Computed values

[DFT-PBEsol] monoclinic AlNbO₄ (C2/m), (1 0 0)-oriented surface, 17.4 Å thick: ionization energy = 7.68 eV